Computed values

Task: estimate the DFT-PBEsol result for KLaIn2I5Cl [P1].
Answer: volume per atom 44 Å³/atom

Q: What does DFT-PBEsol give for Nb4CN3 [Amm2] (remark: without LO-TO splitting)?
A: The top zone-centre optical mode is 684 cm-1.

Task: estimate the DFT-PBEsol result for Rb2HfBr4I2 [C2/m] (+2.4% uniaxial strain along [010], other dimensions held).
Answer: energy difference ΔE with respect to the unstrained lattice 1.128 meV per atom and applied uniaxial stress (σ > 0 for tension) 0.388 GPa

Task: estimate the DFT (r2SCAN) result for ytterbium palladium silicide (YbPd2Si2) [I4/mmm] (in the unit cell of YbNi2Si2).
Answer: min. optical phonon freq. at Γ (imag. as negative) 132.0 cm-1

Task: estimate the evGW0@r2SCAN result for magnesium cadmium tungsten oxide (MgCd2WO6) [R3] (+4.5% shear deformation between [0001] and [11-20]).
Answer: calculated band gap E_g 4.0 eV

Task: estimate the r2SCAN+D3(BJ) result for Hf2GeS4Se2 [Cm] (-1% uniaxial strain along [010]).
Answer: average lateral strain 0.224 %

Q: What does TM give for Ga2SiTe [I-42d]?
A: The volume per atom is 25 Å³/atom.

Task: estimate the HISS result for Rb5NaSOTe [P4mm].
Answer: volume per atom 42 Å³/atom

Q: What does DFT (r2SCAN) give for rubidium osmium fluoride (RbOsF6) [R-3m]?
A: The electron effective mass m* is 5.51 m_0.

Task: estimate the AFQMC result for beryllium cadmium oxide (BeCdO2) [P-4m2].
Answer: cohesion energy 4.402 eV atom⁻¹

Q: What does DFT (r2SCAN) give for GaAl3As3Sb [R3m]?
A: The electron effective mass m* is 0.15 m_0.

Q: What does DFT-PBEsol give for molybdenum vanadium silicide (MoVSi2) [P2/m]?
A: The D(E) averaged from about 0.2 eV below to about 0.2 eV above E_F is 0.724 states/eV per atom, the average v_F is 4.874 10⁵ m/s, the VRH shear modulus G is 80.90 GPa, the isotropic Young's modulus in the Voigt–Reuss–Hill (VRH) scheme is 213.7 GPa, the ν_VRH is 0.321 and the polycrystalline longitudinal sound velocity is 6.979 km s⁻¹.

Task: estimate the DFT (r2SCAN) result for LaTaN2O [Ima2].
Answer: m_h* (harmonic average over directions) 1.466 m_0, VRH shear modulus G 96.71 GPa, isotropic Young's modulus in the Voigt–Reuss–Hill (VRH) scheme 249.4 GPa, ν_VRH 0.289 and polycrystalline longitudinal sound velocity 5.986 km s⁻¹

Task: estimate the hybrid DFT (HSE06) result for ordered CoPSe0.75S0.25 [R3].
Answer: enthalpy of mixing ΔH_mix from the P213 end members CoPSe and CoPS 10.74 meV per atom

Task: estimate the DFT-PBEsol result for Mg2PbSe4 [I-42m] (remark: doubtful).
Answer: electron effective mass m* 0.13 m_0

Q: What does MACE-MPA-0 (machine-learned potential) give for Ag2CuAsS4 [I-4]?
A: The VRH shear modulus G is 15.12 GPa, the isotropic Young's modulus in the Voigt–Reuss–Hill (VRH) scheme is 41.37 GPa, the stiffness matrix element C11 is 67.41 GPa, the stiffness matrix element C12 is 49.67 GPa, the stiffness matrix element C13 is 45.10 GPa and the stiffness matrix element C33 is 59.46 GPa.